Calculated properties

hydroxylated β-Ga₂O₃(010) (5.8 terminal OH/nm², 5.8 bridging OH/nm²), surface O atom (bonded to Ga, and to Mo of the adsorbate; 1.7 Å below the adsorbate-free surface's top heavy atom) beside intact adsorbed MoF6, surface coverage 0.73 nm⁻² | r2SCAN+rVV10 (remark: at best metastable, as a reacted form is lower; a bond of the surface opens) | bond length O-Ga 1.94 Å | bond length O-Mo (to the adsorbate) 1.81 Å